Calculations on the reaction Mo((CH3)3CN)2(N(CH3)2)2* → Mo(CH3C(CH2)(CH3)N)((CH3)3CN)(N(CH3)2)2* + H* on Mo(321) precovered with 5.4 CH3 per nm² (1.67 nm² cell) with optB88-vdW//rev-vdW-DF2 (remark: the same calculation in rev-vdW-DF2 missed its lab check on clean surfaces' barriers; the layer rearranges into a higher form than its reference, and a lower one may exist; the search may have missed a lower arrangement of the layer) yield an ETS relative to the gas-phase reactant of -1.16 eV and a TS energy shift, covered minus clean surface, gas-referenced of 2.89 eV.
With transition-state theory on RPBE//r2SCAN+rVV10, we obtain for the etch step CH3Cl(g) → CH3 (on 1 O) + Cl (on 1 Ti), with the surface's Ti-O parted (CH3Cl breaking its C-Cl bond) on bare anatase TiO2(001) (1.28 nm² cell) (remark: not checked against measurements; the surface is metastable, as it has a lower form) a lg(r/s⁻¹) per free surface site at 25 °C, starting from the gas at a pressure of 1 Torr of -15.4, a lg(r/s⁻¹) per free surface site at 250 °C, starting from the gas at a pressure of 1 Torr of -8.1 and a lg(r/s⁻¹) per free surface site at 600 °C, starting from the gas at a pressure of 1 Torr of -4.0.